Simulation summary

Within HSE, an O vacancy with added F near the interface of amorphous HfO2 on amorphous In2O3 (2.0 Å into the amorphous HfO2 from interface 1) (remark: one site in one model; shallow levels aren't counted) is found to have a stable charge across the gap of amorphous In2O3 of 1 e.